DFT results

SrTi16V7O40 (No. 2) by r²SCAN+U -> volume 10.9 Å³/atom
CsZr2(AsO4)3 (R-3c) by r²SCAN+rVV10 -> net moment 0.00 μB/atom
La4FeGa3O12 (No. 2) by r²SCAN -> net moment 0.00 μB/atom
(110)-oriented Ti3Ta3Ru8Sn2 surface (No. 221) by r²SCAN+rVV10 -> surface energy 2.15 J/m2
Bi2WO6 (No. 12) by HSE -> calculated least direct gap 3.38 eV
SnMoO4 (No. 198) by r²SCAN -> net moment 0.00 μB/atom
Pt5Ga3 (No. 51) by r²SCAN -> density 16.21 g/cm³, energy above competing phases 48 meV/atom, cohesive energy 5.18 eV/atom, states at Fermi level 0.23 per eV per atom
YAgTe2 (No. 113) by r²SCAN+rVV10 -> volume 29.4 Å³/atom